When a ferroelectric Pca2_1 ZrO₂(001) film sandwiched between B-terminated ZrB₂(0001) electrodes under short-circuit conditions (single-domain film of 8 cation layers, sharp interfaces, ZrB₂ (AlB₂ structure) strained to the film lattice, P relative to cubic fluorite) is calculated with r2SCAN+rVV10 (remark: not checked against measurements), the out-of-plane electric field Ez inside the film (negative if antiparallel to P) is 0.8 MV/cm.

We ran one-shot HSE06 on r2SCAN+rVV10 orbitals and geometries on a free-standing (001) film of 6 cation layers cut from antipolar orthorhombic (Pbca) ZrO2 (indexed on a 10.1 × 5.3 × 5.1 Å cell, with 2 H2O taken up on each face per 53 Å² cell) (remark: this method missed its lab check; sensitive to the arrangement of H; the k-mesh can miss a band edge) and found that its ionisation energy I from bulk Ev (mean of top and bottom faces) is 7.20 eV.

When As substituting for O (AsO) in monoclinic hafnium oxide (O_3c site, defect charge -1, off-site relaxation of As, n_def = 1×10²⁰ cm⁻³, without scattering by free carriers) is calculated with PBEsol (partly with r2SCAN force constants) + T-matrix and Boltzmann transport (remark: the same calculation in r2SCAN missed its lab check on dopants that give free carriers; the host's anharmonic force constants fit less well than usual), the avg. phonon-defect scattering rate (ΔM only, f = 1.5 THz) is 0.19 ns⁻¹, the avg. phonon-defect scattering rate (ΔM only, f = 2 THz) is 0.82 ns⁻¹, the avg. phonon-defect scattering rate (ΔM only, f = 3 THz) is 21 ns⁻¹, the avg. phonon-defect scattering rate (ΔM only, f = 4 THz) is 13 ns⁻¹, the avg. phonon-defect scattering rate (ΔM only, f = 6 THz) is 26 ns⁻¹ and the avg. phonon-defect scattering rate (ΔM only, f = 8 THz) is 45 ns⁻¹.

We ran r2SCAN+rVV10 on wurtzite Al₀.₇₅Sc₀.₂₅N co-doped with Ca (2.08% of cation sites) and Zr (2.08% of cation sites) (stress-free, Al₃₄Sc₁₂ZrCaN₄₈ SQS supercell, one configuration) and found that its Zr effective coordination number is 4.0, its average first-shell bond length of Zr is 2.075 Å, its N effective coordination number is 3.8 and its average first-shell bond length of N is 1.937 Å.

When the gas-phase reaction CH3CH2OH + cyclo[OSiH2OSiH2OSiH2OSiH2] → CH3CH2OSiH2OSiH2OSiH2OSiH2OH (second reactant: a molecular model of a siloxane ring of four Si; surface modeled: silica) is calculated with ωB97X-D3(BJ), the internuclear distance R(H-O) of the ruptured bond in the reaction product is 1.93 Å, the product Mayer bond order for the broken hydrogen–oxygen bond is 0.04, the H–O internuclear separation for the product's new bond is 0.97 Å, the BO_Mayer(H–O) of the new bond in the product is 0.91, the Si–O internuclear separation for the product's new bond is 1.65 Å and the BO_Mayer(Si–O) of the new bond in the product is 1.08.

We ran rev-vdW-DF2 on CH₃CH₂CHC(a) → CH₃CHCHC(a) + H(a) on the Si-terminated (10-12) face of NbSi₂ and found that its d(C–H) at the transition state for the bond being cleaved is 1.66 Å, its magnitude of the imaginary vibrational wavenumber at the saddle point, slab kept rigid is 629 cm-1, its total net Bader charge of the adsorbed species in the TS geometry is -1.67 e and its ZPVE correction to the forward barrier height is -0.17 eV.

When the reaction IrF₃(g) + e⁻ → IrF₂⁺(g) + F⁻(g) + e⁻ is calculated with B2GP-PLYP-D3(BJ)//ωB97X-D3(BJ) (remark: not checked against measurements), the Eth (thermochemical, 0 K) is 10.25 eV.

We ran DFT (r2SCAN) on an In atom (bonded to 5 O; 3.90 Å from the defect) at interstitial H (charge -1; as H on metal; nearest metals Ga at 1.5 Å, Ga at 2.6 Å, Ga at 2.9 Å, In at 2.9 Å and In at 3.3 Å) in amorphous In-Ga oxide (In:Ga = 2:1) (remark: not checked against measurements; a learned potential made the glass; usually not the lowest form at this charge; includes a lasting rearrangement of the glass; without the cell's charged background, about 0.2 eV higher per unit of positive charge; with the core hole its sign may differ) and found that its initial-state In 1s binding energy relative to the average for indium in the defect-free film is 0.59 eV and its initial-state In 1s core-level binding energy shift relative to the same atom in the defect-free structure is -0.05 eV.

When (0001)-oriented wurtzite Al₀.₆₇Sc₀.₃₃N between short-circuited titanium-terminated TiN(111) electrodes (8 cation planes thick, ordered alloy with zigzag chains of the rarer cation, rock-salt TiN strained to fit the film, abrupt single-domain model, with 1/3 N removed for each outermost cation at its top interface, polarized away from the top interface) is calculated with r2SCAN+rVV10 (remark: not checked against measurements; the electrode is strained by up to 5.6%), the change in conduction band offset at the top electrode relative to the stoichiometric interface is -0.31 eV.

When an In atom (bonded to 4 O; 3.46 Å from the defect) at an O vacancy (charge 0; the missing O was bonded to 4 In; nearest metals In at 2.0 Å, In at 2.1 Å, In at 2.3 Å, In at 2.4 Å and In at 3.5 Å) in a-InZnO (In:Zn = 5:1) is calculated with LAK on r2SCAN geometries (remark: such values missed their lab check, which had only other elements; a learned potential made the glass; it may ionize in a larger cell), the ¹¹⁵In NQCC (C_Q) is 290 MHz.

When the gas-phase reaction Hf(CH3)2Cp2 + HOSiH2OSiH2OH → Hf(OSiH2OSiH2OH)(CH3)Cp2 + CH4 (second reactant: a molecular model of a pair of neighbouring silanols; surface modeled: silica) is calculated with ωB97M-V//ωB97X-D3(BJ), the transmission coefficient κ (Eckart tunneling, highest TS, 100 °C) is 1.1, the transmission coefficient κ (Eckart tunneling, highest TS, 200 °C) is 1.1, the transmission coefficient κ (Eckart tunneling, highest TS, 300 °C) is 1 and the transmission coefficient κ (Eckart tunneling, highest TS, 400 °C) is 1.

We ran DFT (r2SCAN) on Co solute at the (10-12)[1-210] symmetrical tilt grain boundary in hcp Ru (0.69 nm² per solute atom) (remark: this method missed its lab check) and found that its impurity segregation energy from substitutional solution in bulk ruthenium, energetically most favourable site (negative if bound) is -0.55 eV.

When the gas-phase dissociative electron attachment e⁻ + Si(OH)(OEt)2 → Si(OEt)2⁻ + OH is calculated with ωB97M-V//ωB97X-D3(BJ) (remark: not checked against measurements), the Eth (thermochemical, 0 K) is 3.50 eV.

When a recoiling O atom in SiO2 (α-quartz structure, bonded to 2 Si, 180-atom cell at 0 K, kicked about 3° off the line of one of its bonds, away from that neighbour, 43° from pointing at a bonded neighbour, 109° from the c axis, on a line that passes 1.1 Å from the Si atom 1.2 Å ahead) is calculated with r2SCAN molecular dynamics (remark: this method missed its lab check in oxides; from the kinematics of one head-on collision with a free atom), the threshold H ion energy for any lasting displacement damage is 80.7 eV, the threshold He ion energy for any lasting displacement damage is 28.1 eV, the threshold B ion energy for any lasting displacement damage is 18.7 eV, the threshold F ion energy for any lasting displacement damage is 18.1 eV, the threshold Ar ion energy for any lasting displacement damage is 22.0 eV and the threshold As ion energy for any lasting displacement damage is 31.0 eV.

When the band of the O-H stretch of OH bonded to Ge (2 modes per cell) at the reacting site before the step O-H* + Hf(NMe2)4 → O-Hf(NMe2)3* + HNMe2 on germanium (100)-(2×1) surface with one OH group and one hydrogen atom per dimer and the groups lined up on one side of the row (1.3 nm² supercell) is calculated with DFT (PBEsol), the harmonic freq. (intensity-weighted avg.) is 3655 cm-1.

When the aqueous cleavage of the Si-H bond of Si-H on the dimer of a nine-atom cage cut from Si(100) and capped with H (a cluster model of silicon) by HF (3 additional explicit water molecules, 1 M etchant, direct pathway without adduct formation) is calculated with ωB97M-V/C-PCM//B3LYP-D4 (remark: this method missed its lab check), the Gibbs free energy of the reactant complex relative to the separated reactants at 25 °C is 35.8 kJ/mol, the relative Gibbs free energy of the TS for Si–F formation, Si–H cleavage and 3 H transfers at 25 °C (separated reactants = 0) is 130.4 kJ/mol and the G(product complex) − G(separated reactants) at 25 °C is -16.3 kJ/mol.